First-principles data

Within r2SCAN+DMFT at 600 K with a fixed double counting, CoZn3 in P-6m2, #187 (double counting: fixed, bands: r2scan, kelvin: 600) is found to have a resistivity's change with a tenth of the assumed scattering rate of 80 %.

TaFe2Ru9Ga2Al4 in C2/m (double counting: fixed, bands: r2scan, kelvin: 600) was studied in r2SCAN+DMFT at 600 K with a fixed double counting, where its resistivity's change with a tenth of the assumed scattering rate equals 39 % and its paramagnet's electronic thermal conductivity at 600 K by DMFT equals 8.5 W/(m K).